DFT results

## ordered SnPbSSe0.5Te0.5 (Pm, #6), 4/4 superlattice
GGA-PBEsol results
formation energy: -0.41 eV/atom